{"compound": "orthorhombic SnSi3CGe3", "space_group": "Amm2", "method": "DFT (PBEsol)", "density of states within about 0.2 eV of the Fermi level [states/eV per atom]": 0.247}
{"compound": "PdAgS4", "space_group": "P2/c", "system": "(010) surface, 7.7 Å film", "method": "HISS", "density of states within about 0.2 eV of the Fermi level [states/eV per atom]": 0.411}
{"compound": "α-iron disilicide", "method": "optB86b-vdW", "density of states within about 0.2 eV of the Fermi level [states/eV per atom]": 0.404, "mean Fermi velocity [10⁵ m/s]": 2.300}
{"compound": "tetragonal ZnCaBa4", "space_group": "P4/mmm", "system": "(110) facet, d_slab = 8.7 Å", "method": "AM05", "density of states within about 0.2 eV of the Fermi level [states/eV per atom]": 1.121}
{"compound": "tetragonal AgNiLaSi2", "space_group": "P4/nmm", "system": "(100) facet, d_slab = 6.3 Å", "method": "HSE06 hybrid DFT", "remark": "doubtful", "density of states within about 0.2 eV of the Fermi level [states/eV per atom]": 0.477}
{"compound": "TiMnAl2", "space_group": "P4/mmm", "method": "PBEsol+SOC", "density of states within about 0.2 eV of the Fermi level [states/eV per atom]": 0.728, "largest spin moment on one atom [μB]": 2.537, "largest orbital moment on one atom, in size [μB]": 0.020}
{"compound": "rhombohedral GaZnAg2Ca4", "space_group": "R-3m", "system": "(11-20) facet, d_slab = 7.7 Å", "method": "r2SCAN meta-GGA", "remark": "doubtful", "density of states within about 0.2 eV of the Fermi level [states/eV per atom]": 0.752}
{"compound": "Mg2LaPd", "space_group": "Cmcm", "system": "(100) surface, 10.7 Å film", "method": "MVS", "density of states within about 0.2 eV of the Fermi level [states/eV per atom]": 0.678}
{"compound": "orthorhombic Al2CoHf", "space_group": "Cmcm", "method": "mBEEF", "density of states within about 0.2 eV of the Fermi level [states/eV per atom]": 0.484}
{"compound": "AlYMg", "system": "thin (10-10)-oriented layer, thickness ≈ 9 Å", "method": "r2SCAN meta-GGA", "density of states within about 0.2 eV of the Fermi level [states/eV per atom]": 0.939}
{"compound": "tetragonal Ba5O4", "space_group": "I4/m", "system": "(101) facet, d_slab = 9.3 Å", "method": "AM05", "density of states within about 0.2 eV of the Fermi level [states/eV per atom]": 0.418}
{"compound": "tetragonal Ni4Pt4Co", "space_group": "I4/mmm", "method": "HSE06 hybrid DFT", "density of states within about 0.2 eV of the Fermi level [states/eV per atom]": 0.397, "spin polarisation near the Fermi level [%]": -31.77, "largest spin moment on one atom [μB]": 2.347}
{"compound": "rhombohedral NiSrGe2", "space_group": "R-3m", "system": "(11-20) facet, d_slab = 4.0 Å", "method": "r2SCAN+rVV10", "density of states within about 0.2 eV of the Fermi level [states/eV per atom]": 0.732}
{"compound": "monoclinic VTiMnS4", "space_group": "Cm", "system": "(010) facet, d_slab = 4.9 Å", "method": "DFT (PBEsol)", "density of states within about 0.2 eV of the Fermi level [states/eV per atom]": 0.537, "spin polarisation near the Fermi level [%]": -6.05, "largest spin moment on one atom [μB]": 2.065}
{"compound": "tetragonal Ga3ZnY", "space_group": "I4mm", "method": "r2SCAN meta-GGA", "density of states within about 0.2 eV of the Fermi level [states/eV per atom]": 0.204}
{"compound": "tetragonal PdMnNb2", "space_group": "P4/mmm", "system": "(110) facet, d_slab = 8.1 Å", "method": "r2SCAN meta-GGA", "density of states within about 0.2 eV of the Fermi level [states/eV per atom]": 0.729}
{"compound": "monoclinic Nb2Ta2Ti", "space_group": "C2/m", "method": "mBEEF", "density of states within about 0.2 eV of the Fermi level [states/eV per atom]": 1.486}
{"compound": "orthorhombic Al2MoTi", "space_group": "Imm2", "method": "DFT-LDA", "remark": "doubtful: the average over energy may be far from the value at the Fermi level itself, and can even change the other way", "density of states within about 0.2 eV of the Fermi level [states/eV per atom]": 0.729}
{"compound": "tetragonal Zn2AuMg3", "space_group": "P4/mmm", "method": "DFT (PBEsol)", "density of states within about 0.2 eV of the Fermi level [states/eV per atom]": 0.295}
{"compound": "ZnPt2Ge2", "system": "thin (11-20)-oriented layer, thickness t ≈ 9 Å (ordered-cell indices), Ag substitution at the outermost Pt sites", "method": "r2SCAN meta-GGA", "density of states within about 0.2 eV of the Fermi level [states/eV per atom]": 0.382}
{"compound": "monoclinic Cu3NiLa3", "space_group": "C2/m", "system": "(100) facet, d_slab = 10.0 Å", "method": "SOGGA", "density of states within about 0.2 eV of the Fermi level [states/eV per atom]": 0.954}
{"compound": "tetragonal RhIrW2", "space_group": "P4/mmm", "method": "r2SCAN meta-GGA", "density of states within about 0.2 eV of the Fermi level [states/eV per atom]": 0.414, "mean Fermi velocity [10⁵ m/s]": 7.674}
{"compound": "tetragonal CuNi4Co", "space_group": "P4/mmm", "system": "(101) facet, d_slab = 4.8 Å", "method": "HSE06 hybrid DFT", "remark": "doubtful: the cells may be in different spin or electronic states, so their differences needn't come from the stated change", "density of states within about 0.2 eV of the Fermi level [states/eV per atom]": 0.313, "spin polarisation near the Fermi level [%]": -18.89, "largest spin moment on one atom [μB]": 2.208}
{"compound": "hexagonal LaMg3", "space_group": "P63/mmc", "system": "(0001) facet, d_slab = 10.5 Å", "method": "sX-LDA", "remark": "doubtful", "density of states within about 0.2 eV of the Fermi level [states/eV per atom]": 0.816}